Simulation summary

## hexagonal MoN (space group P63/mmc), -1.5% biaxial strain parallel to (0001)
PET-OMat-S (machine-learned potential) results
strain energy Es: 9.847 meV/atom
mean in-plane stress (negative in compression): -10.61 GPa

## tetragonal LaOCl (space group P4/nmm)
PBEsol+SOC results
elastic modulus C44: 32.79 GPa
isotropic Poisson ratio (VRH): 0.293
longitudinal wave velocity of the polycrystalline aggregate: 4.838 km s⁻¹
aggregate shear-wave velocity VS: 2.616 km s⁻¹
Debye temperature from elastic constants: 326.3 K

## orthorhombic MgSrF4 (space group Cmc21), +2% biaxial strain in (001), no Poisson relaxation
GGA-PBE results
strain energy Es: 3.884 meV/atom
mean in-plane stress (negative in compression): 2.716 GPa

## trigonal GaInSeS (space group P3m1), pressure: 1 GPa
PBE+D3(BJ) results
electron band mass: 0.12 m₀